Calculated properties

Calculations on KTaOBr4 in C2 with r2SCAN+rVV10 yield an energy of formation of -1.8 eV per atom. With DFT (r2SCAN), we obtain for the (011) surface of Sr10Al4Si6O in Immm (top layer Si, then Sr) a work function of 3.4 eV. Calculations on chromium at the magnesium position in MgZn2O3 in Imm2 with hybrid DFT (HSE06) (remark: further charges may be stable) yield a transition level above valence band (+2/+1) of 1.57 eV, a transition level below conduction band (+2/+1) of 1.63 eV, a transition level above valence band (+1/0) of 3.03 eV and a transition level below conduction band (+1/0) of 0.18 eV. With hybrid DFT (HSE06), we obtain for diffusion of interstitial molybdenum in diamond-cubic germanium (q = +1, unpaired electrons: 1) (remark: The search reached its limit of time before it had tried every likely hop, so a lower path is likelier than usual; The program warned of excitonic_instability at the lowest form or on the highest hop, so an electronic state may not be the lowest; If the spin changes on the way, to 3 unpaired electrons, the barrier in r2SCAN could be as low as 0.68 eV; If the spin changes on the way, to 5 unpaired electrons, the barrier in r2SCAN in the smaller cell could be as low as 0.83 eV) a migration barrier (in all three dimensions) of 1.11 eV.